free-standing (110) film of 14 cation layers cut from zinc blende (F-43m) ZnO, indexed with a = 4.5 Å, b = 4.5 Å, c = 4.5 Å, no adsorbates by r2SCAN+rVV10 (remark: this method missed its lab check) => relative change in interlayer spacing from the bulk value for cation layers 7 and 8 (layer 1 at the surface, mean of the two faces) -0.2 %
free-standing (110) film of 16 cation layers cut from zinc blende (F-43m) AlN, indexed with a = 4.4 Å, b = 4.4 Å, c = 4.4 Å, no adsorbates by r2SCAN+rVV10 (remark: this method missed its lab check) => relative change in interlayer spacing from the bulk value for cation layers 7 and 8 (layer 1 at the surface, mean of the two faces) 0.0 %, relative change in interlayer spacing from the bulk value for cation layers 8 and 9 (layer 1 at the surface, mean of the two faces) 0.0 %
a free-standing (001) film of 8 cation layers cut from polar orthorhombic (Pca21) Hf0.5Zr0.5O2, polar axis c, Hf and Zr in alternate planes, with 2 H2O taken up on each face and 1 × (H⁺ taken off on the positive face and H⁺ added on the negative face) per 26 Å² cell by r2SCAN+rVV10 (remark: not checked against measurements) => relative change in interlayer spacing from the bulk value for cation layers 7 and 8 (layer 1 at the positive face of the polarisation) -0.5 %
slab model of the orthorhombic Pca21 HfO2 (011) surface (free-standing, 8 cation layers), 1 N on O sites at the positive face and as many added H⁺ at the negative face per 37 Å² cell, polar c axis by r2SCAN+rVV10 (remark: not checked against measurements) => relative change in interlayer spacing from the bulk value for cation layers 7 and 8 (layer 1 at the positive face of the polarisation) -9.8 %
free-standing rutile (P42/mnm) TiO2(001) slab with 10 cation layers, 2×2 slab, coverage of 12 H2O per 84 Å² on each face by r2SCAN+rVV10 (remark: not checked against measurements; some molecules are loosely bound and turn easily; sensitive to the arrangement of H) => interlayer relaxation between cation layers 7 and 8 relative to the bulk (numbered from the surface with the higher vacuum level) 3.2 %, interlayer relaxation between cation layers 8 and 9 relative to the bulk (numbered from the surface with the higher vacuum level) -3.4 %, interlayer relaxation between cation layers 9 and 10 relative to the bulk (numbered from the surface with the higher vacuum level) 4.6 %
a free-standing (101) film of 8 cation layers cut from polar orthorhombic (Pca21) ZrO2, polar axis c, in-plane lattice relaxed, with areas as cut, bare, faces named by its polarization as cut by r2SCAN+rVV10 (remark: this method missed its lab check; the film left that phase as it relaxed, and what it became depends on the search) => relative change in interlayer spacing from the bulk value for cation layers 7 and 8 (layer 1 at the positive face of the polarisation) -14.7 %